crystal	space group	system	theory	remark	E_surf [J m⁻²]
C15 GdFe2(100) surface	Fd-3m	terminated by half a layer of Gd, with 2 Fe beneath	DFT-r2SCAN	-	1.52
LuTaO4(112) surface	I41/a	O-terminated, with 2 O beneath	DFT-r2SCAN	-	1.28
Rb2Mn3O4(010) surface	C2/c	terminated by 2 Rb (out of Rb2Mn2O2), with 2 O, Mn2O2 (out of Rb2Mn2O2) and Mn beneath	r2SCAN+U	The ionisation energy lies outside the usual range, so it may be wrong	0.53
CuHgSCl(001) surface	Pmma	Cl-terminated, with Cu2Hg beneath	r2SCAN+rVV10	-	0.36